* Si(100)-(2×1), with one H on each dimer atom, carrying the product of Si-H* + Ru(EtCp)(dmpd) → Si-Ru(EtCp)* + Hdmpd, H2 adsorbed, 1.18 nm² periodic slab model: r2SCAN+rVV10 (remark: the reference surface relaxed to a lower form) change in surface dipole moment per simulation cell upon adsorption (positive when its positive end faces outward) -0.15 e Å, zero-point energy correction to the adsorption energy 0.03 eV, entropy change on adsorption (harmonic approximation, 250 °C, 1 bar) -54 J/(mol K)
* TiN(111), with a full layer of O in the places of the next N, and H on one O in three, carrying the product of O-H* + Mo(MeCp)(CO)2(NO) → O-Mo(CO)2(NO)* + MeCpH, H2 adsorbed, 0.93 nm² periodic slab model: r2SCAN+rVV10 change in surface dipole moment per simulation cell upon adsorption (positive when its positive end faces outward) 0.02 e Å, work-function shift on adsorption -0.03 eV, zero-point energy correction to the adsorption energy 0.06 eV, entropy change on adsorption (harmonic approximation, 250 °C, 1 bar) -75 J/(mol K)
* amorphous Si3N4 with F and NH surface densities of 4.3 and 4.3 nm⁻², respectively, tricarbonyl(2,3-dimethylbutadiene)ruthenium adsorbed, 1.16 nm² periodic slab model: r2SCAN+rVV10 (remark: one patch of a glass that a learned potential made; the slab has a lower form) change in surface dipole moment per simulation cell upon adsorption (positive when its positive end faces outward) -0.07 e Å, zero-point energy correction to the adsorption energy 0.02 eV, entropy change on adsorption (harmonic approximation, 250 °C, 1 bar) -191 J/(mol K)
* a-SiO2 at 4.1 OH nm⁻² with surface-bound O-Ru(EtCp)* from the Ru(EtCp)(pyrrolyl) + O-H* ligand-exchange step with pyrrole elimination, H2 adsorbed, 1.45 nm² periodic slab model: r2SCAN+rVV10 (remark: one patch of a glass that a learned potential made; the precursor's own reaction is doubtful; the slab has a lower form) change in surface dipole moment per simulation cell upon adsorption (positive when its positive end faces outward) 0.15 e Å, zero-point energy correction to the adsorption energy 0.15 eV, entropy change on adsorption (harmonic approximation, 250 °C, 1 bar) -119 J/(mol K)
* bare amorphous HfO2 surface, bis(ethylcyclopentadienyl)ruthenium adsorbed, 1.19 nm² periodic slab model: r2SCAN+rVV10 (remark: crowded by its periodic images; one patch of a glass that a learned potential made) change in surface dipole moment per simulation cell upon adsorption (positive when its positive end faces outward) 0.62 e Å, zero-point energy correction to the adsorption energy 0.01 eV, entropy change on adsorption (harmonic approximation, 250 °C, 1 bar) -185 J/(mol K)
* bare Co(0001), dimethylbis(methylcyclopentadienyl)hafnium adsorbed, 1.47 nm² cell: r2SCAN+rVV10 change in surface dipole moment per simulation cell upon adsorption (positive when its positive end faces outward) 1.43 e Å, work-function shift on adsorption -1.75 eV, zero-point energy correction to the adsorption energy -0.07 eV, entropy change on adsorption (harmonic approximation, 250 °C, 1 bar) -230 J/(mol K)
* W(110) + (2×1)-O(3-fold hollow) at θ = 1/2, MoOCl4 adsorbed, 1.13 nm² periodic slab model: r2SCAN+rVV10 (remark: a structure isn't fully relaxed; includes a rearrangement of the surface) change in surface dipole moment per simulation cell upon adsorption (positive when its positive end faces outward) -0.56 e Å, work-function shift on adsorption 0.86 eV, zero-point energy correction to the adsorption energy 0.02 eV, entropy change on adsorption (harmonic approximation, 250 °C, 1 bar) -204 J/(mol K)
* Mo (110), bare, H2 adsorbed on a full inhibitor layer of methanesulfonic acid (bound by MeSO3H → CH3SO3* + ½ H2; 5.9 per nm²), 1.54 nm² periodic slab model: r2SCAN+rVV10 change in surface dipole moment per simulation cell upon adsorption (positive when its positive end faces outward) -0.02 e Å, work-function shift on adsorption 0.02 eV, zero-point energy correction to the adsorption energy 0.17 eV, entropy change on adsorption (harmonic approximation, 250 °C, 1 bar) -123 J/(mol K)
* Ge(100)-(2×1):H with one H per dimer atom, RuO4 adsorbed, 1.28 nm² periodic slab model: r2SCAN+rVV10 (remark: an electron probably moves on adsorption) change in surface dipole moment per simulation cell upon adsorption (positive when its positive end faces outward) -0.36 e Å, zero-point energy correction to the adsorption energy -0.01 eV, entropy change on adsorption (harmonic approximation, 250 °C, 1 bar) -138 J/(mol K)
* a-WO3 with 4.1 OH/nm² (W native oxide model), H2O adsorbed on a full inhibitor layer of 3-hexyne (bound by hexyne + H* → C6H11*; 2.7 per nm²), 1.46 nm² periodic slab model: r2SCAN+rVV10 (remark: one patch of a glass that a learned potential made) change in surface dipole moment per simulation cell upon adsorption (positive when its positive end faces outward) -0.11 e Å, zero-point energy correction to the adsorption energy 0.08 eV, entropy change on adsorption (harmonic approximation, 250 °C, 1 bar) -133 J/(mol K)
* clean TiC(100), (cyclopentadienyl)tris(dimethylamido)hafnium adsorbed, 1.21 nm² periodic slab model: r2SCAN+rVV10 change in surface dipole moment per simulation cell upon adsorption (positive when its positive end faces outward) 0.57 e Å, work-function shift on adsorption -0.84 eV, zero-point energy correction to the adsorption energy 0.15 eV, entropy change on adsorption (harmonic approximation, 250 °C, 1 bar) -291 J/(mol K)
* a-Al2O3 at 7.2 OH nm⁻² with surface-bound O-Ru(EtCp)* from the Ru(EtCp)(pyrrolyl) + O-H* ligand-exchange step with pyrrole elimination, H2 adsorbed, 1.11 nm² periodic slab model: r2SCAN+rVV10 (remark: one patch of a glass that a learned potential made; the precursor's own reaction is doubtful; the reference surface relaxed to a lower form; the slab has a lower form) change in surface dipole moment per simulation cell upon adsorption (positive when its positive end faces outward) 0.03 e Å, zero-point energy correction to the adsorption energy 0.16 eV, entropy change on adsorption (harmonic approximation, 250 °C, 1 bar) -125 J/(mol K)
* amorphous MoO3 with 4.1 OH per nm² (a model of molybdenum's native oxide), carrying the product of O-H* + Ru(C6H6)(chd) → O-Ru(C6H6)(chd·H)*, H2 adsorbed, 1.46 nm² cell: r2SCAN+rVV10 (remark: one patch of a glass that a learned potential made; the precursor's own reaction is doubtful) change in surface dipole moment per simulation cell upon adsorption (positive when its positive end faces outward) -0.01 e Å, zero-point energy correction to the adsorption energy 0.08 eV, entropy change on adsorption (harmonic approximation, 250 °C, 1 bar) -88 J/(mol K)
* Pt (111), bare, bis(acetylacetonato)dioxomolybdenum adsorbed, 1.67 nm² periodic slab model: r2SCAN+rVV10 change in surface dipole moment per simulation cell upon adsorption (positive when its positive end faces outward) 0.50 e Å, work-function shift on adsorption -0.53 eV, zero-point energy correction to the adsorption energy -0.04 eV, entropy change on adsorption (harmonic approximation, 250 °C, 1 bar) -305 J/(mol K)
* wurtzite CoO(0001) with 5.7 bridging OH per nm² (a model of cobalt's native oxide), carrying the product of RuCp2 → C10H9Ru* + H* (by C-H scission, and then H2O leaves to the gas, taking the surface's OH with it), H2 adsorbed, 1.40 nm² periodic slab model: r2SCAN+rVV10 (remark: the precursor's own reaction is doubtful) change in surface dipole moment per simulation cell upon adsorption (positive when its positive end faces outward) 0.00 e Å, zero-point energy correction to the adsorption energy 0.06 eV, entropy change on adsorption (harmonic approximation, 250 °C, 1 bar) -78 J/(mol K)
* Ru (0001), bare, H2O adsorbed on a full inhibitor layer of butanoic acid (bound by nPrCOOH → C4H7O2* + ½ H2; 6.3 per nm²), 1.57 nm² periodic slab model: r2SCAN+rVV10 (remark: includes a rearrangement of the surface) change in surface dipole moment per simulation cell upon adsorption (positive when its positive end faces outward) 0.12 e Å, work-function shift on adsorption -0.14 eV, zero-point energy correction to the adsorption energy 0.13 eV, entropy change on adsorption (harmonic approximation, 250 °C, 1 bar) -168 J/(mol K)
* Cu (111), bare, bis(N,N'-diisopropylacetamidinato)cobalt adsorbed, 1.48 nm² periodic slab model: r2SCAN+rVV10 (remark: a lower, reacted state exists; the adsorbed molecule has a nearly broken bond) change in surface dipole moment per simulation cell upon adsorption (positive when its positive end faces outward) 1.20 e Å, work-function shift on adsorption -1.46 eV, zero-point energy correction to the adsorption energy 0.01 eV, entropy change on adsorption (harmonic approximation, 250 °C, 1 bar) -293 J/(mol K)
* Si0.5Ge0.5(100) with OH on the Si end and H on the Ge end of each dimer, placed on alternate sides of the row, MoCl5 adsorbed, 1.22 nm² periodic slab model: r2SCAN+rVV10 (remark: one random arrangement of the alloy) change in surface dipole moment per simulation cell upon adsorption (positive when its positive end faces outward) -1.18 e Å, zero-point energy correction to the adsorption energy 0.02 eV, entropy change on adsorption (harmonic approximation, 250 °C, 1 bar) -180 J/(mol K)
* a-Ta2O5 at 4.7 OH nm⁻² with surface-bound O-Ru(EtCp)* from the Ru(EtCp)(pyrrolyl) + O-H* ligand-exchange step with pyrrole elimination, H2 adsorbed, 1.27 nm² periodic slab model: r2SCAN+rVV10 (remark: one patch of a glass that a learned potential made; the slab has a lower form) change in surface dipole moment per simulation cell upon adsorption (positive when its positive end faces outward) 0.00 e Å, zero-point energy correction to the adsorption energy 0.16 eV, entropy change on adsorption (harmonic approximation, 250 °C, 1 bar) -122 J/(mol K)
* clean TiSi2(001) with the C54 structure, H2O adsorbed on a full inhibitor layer of trimethoxy(propyl)silane (bound by Si(nPr)(OMe)3 → SiC5H13O2* + CH3O*; 1.3 per nm²), 1.57 nm² periodic slab model: r2SCAN+rVV10 (remark: the slab has a lower form) change in surface dipole moment per simulation cell upon adsorption (positive when its positive end faces outward) 0.01 e Å, work-function shift on adsorption -0.02 eV, zero-point energy correction to the adsorption energy 0.08 eV, entropy change on adsorption (harmonic approximation, 250 °C, 1 bar) -139 J/(mol K)
* disordered RuO2 layer on Ru(0001), with 3.8 OH per nm² (a model of ruthenium's native oxide), carrying the product of O-H* + MoF6 → O-MoF5* + HF, H2 adsorbed, 1.57 nm² periodic slab model: r2SCAN+rVV10 (remark: one patch of a glass that a learned potential made; the precursor's own reaction is doubtful) change in surface dipole moment per simulation cell upon adsorption (positive when its positive end faces outward) 0.07 e Å, work-function shift on adsorption -0.08 eV, zero-point energy correction to the adsorption energy 0.08 eV, entropy change on adsorption (harmonic approximation, 250 °C, 1 bar) -90 J/(mol K)
* bare cubic TaN(100), distorted, MoO2Br2 adsorbed, 1.54 nm² periodic slab model: r2SCAN+rVV10 (remark: the ideal slab's distortion is peculiar to this cell) change in surface dipole moment per simulation cell upon adsorption (positive when its positive end faces outward) -0.72 e Å, work-function shift on adsorption 0.75 eV, zero-point energy correction to the adsorption energy 0.04 eV, entropy change on adsorption (harmonic approximation, 250 °C, 1 bar) -221 J/(mol K)
* (0001) facet of wurtzite-type ZnO bearing 5.6 bridging hydroxyl (OH) groups per square nanometer, tricarbonyl(trimethylenemethane)ruthenium adsorbed, 1.08 nm² periodic slab model: r2SCAN+rVV10 (remark: a lower, reacted state exists; includes a rearrangement of the surface; the polar slab has an unscreened field) change in surface dipole moment per simulation cell upon adsorption (positive when its positive end faces outward) -0.25 e Å, zero-point energy correction to the adsorption energy 0.02 eV
* amorphous TiO2 with 4.1 OH per nm², carrying the product of O-H* + Ru(chd)(CO)3 → O-Ru(CO)3(chd·H)*, H2 adsorbed, 1.46 nm² periodic slab model: r2SCAN+rVV10 (remark: one patch of a glass that a learned potential made) change in surface dipole moment per simulation cell upon adsorption (positive when its positive end faces outward) 0.03 e Å, zero-point energy correction to the adsorption energy 0.09 eV, entropy change on adsorption (harmonic approximation, 250 °C, 1 bar) -93 J/(mol K)